Calculated properties

[r2SCAN+rVV10] amorphous Zn54In46 oxide (remark: a learned potential made the glass): harmonic lattice specific heat C_V at 100 K = 0.197 J/g·K, harmonic lattice specific heat C_V at 150 K = 0.280 J/g·K, harmonic lattice specific heat C_V at 200 K = 0.341 J/g·K, harmonic lattice specific heat C_V at 250 K = 0.385 J/g·K, harmonic lattice specific heat C_V at 300 K = 0.416 J/g·K, harmonic lattice specific heat C_V at 400 K = 0.453 J/g·K
[r2SCAN+rVV10] melt-quenched amorphous GeSbS (atomic ratio Ge:Sb:S = 18:24:58) (remark: a learned potential made the glass): harmonic lattice specific heat C_V at 500 K = 0.396 J/g·K, harmonic lattice specific heat C_V at 600 K = 0.400 J/g·K
[r2SCAN+rVV10] a-Ta0.63Ti0.37O2.31 (remark: a learned potential made the glass): harmonic lattice specific heat C_V at 100 K = 0.148 J/g·K, harmonic lattice specific heat C_V at 150 K = 0.223 J/g·K, harmonic lattice specific heat C_V at 200 K = 0.281 J/g·K, harmonic lattice specific heat C_V at 250 K = 0.326 J/g·K, harmonic lattice specific heat C_V at 300 K = 0.360 J/g·K, harmonic lattice specific heat C_V at 400 K = 0.404 J/g·K
[r2SCAN+rVV10] melt-quenched amorphous Al₂₆.₈Ti₁₁O₆₂.₂ (remark: a learned potential made the glass): harmonic lattice specific heat C_V at 100 K = 0.219 J/g·K, harmonic lattice specific heat C_V at 150 K = 0.386 J/g·K, harmonic lattice specific heat C_V at 200 K = 0.531 J/g·K, harmonic lattice specific heat C_V at 250 K = 0.649 J/g·K, harmonic lattice specific heat C_V at 300 K = 0.740 J/g·K, harmonic lattice specific heat C_V at 400 K = 0.864 J/g·K